[r²SCAN] AgK5O2Te in No. 123: calculated band gap = 1.77 eV
[HSE] ScF3 in Pm-3m, -1% uniaxial strain along [110]: calculated band gap = 8.79 eV
[vdW-DF2] B5Bi2P2Sb in No. 160, (11-20) biaxial strain, ε = -1.2%: calculated band gap = 0.23 eV
[r2SCANh] Al7PSb6 in I-4m2, +0.5% uniaxial strain along [100]: calculated band gap = 1.60 eV
[PBEsol0] O1-NiO2 in P-3m1, +0.8% uniaxial strain along [1-100]: calculated band gap = 3.40 eV
[PBEsol+DMFT] Mn2B in I4/mcm, at 8 GPa: calculated band gap = 0.00 eV; vs observed: Mn2B (phase not stated) at ambient pressure: band gap = 0 eV (a metal, no gap)
[HSE] Ga2AlB2P5 in R3m, R3m order with 14% unlike pairs: calculated band gap = 1.47 eV
[HSEsol] Co7Ga in No. 139: calculated band gap = 0.00 eV
[rSCAN] CuMg3N in No. 221: calculated band gap = 0.00 eV
[HSE] AlCr4CuSe8 in No. 216: calculated band gap = 0.97 eV
[r²SCAN] rock salt stannous selenide in No. 225: calculated band gap = 0.00 eV; vs observed: SnSe (Pnma): band gap = 0.9 eV (approximate)
[GFN1-xTB (tight binding)] 33R-carborundum, (10-10) biaxial strain, ε = +1.2%: calculated band gap = 2.19 eV; vs observed: unstrained SiC (33R, R3m): band gap = 3.0 eV (4.2 K)